Computed values

crystal	space group	expt.	functional	result
LaAlO3	C2/m	LaAlO3 (perovskite, R-3c): density 6.532 g/cm³ (from unit-cell volume)	PBEsol	ρ_calc 5.057 g cm⁻³; mean nearest-neighbor separation 1.956 Å; unit-cell parameter a 13.14 Å; b 3.735 Å; c-axis length 5.725 Å; lattice parameter β (conventional cell) 90.84 °
tetragonal ZrHfSr₂S₂O₄	I4/m, tetragonal	-	LDA	ρ_calc 5.833 g cm⁻³; mean nearest-neighbor separation 2.307 Å; unit-cell parameter a 5.712 Å; c-axis length 9.998 Å; mean O–neighbor distance (2 nearest neighbors) 2.068 Å; mean S–neighbor distance (2 nearest neighbors) 2.500 Å
chalcopyrite GaCuSe₂	-	density 5.56 g/cm³ (chalcopyrite), a = 5.614, c = 11.022 Å (chalcopyrite, X-ray diffraction)	PBEsol	ρ_calc 5.630 g cm⁻³; mean nearest-neighbor separation 2.394 Å; unit-cell parameter a 5.570 Å; c-axis length 11.07 Å; mean Cu–neighbor distance (4 nearest neighbors) 2.381 Å
hexagonal SnO₂	P6₄22, hexagonal	SnO2 (tetragonal, hexagonal or orthorhombic): density 6.95 g/cm³	r²SCAN	ρ_calc 3.650 g cm⁻³; mean nearest-neighbor separation 1.928 Å; unit-cell parameter a 5.999 Å; c-axis length 6.599 Å; mean Sn–neighbor distance (4 nearest neighbors) 1.928 Å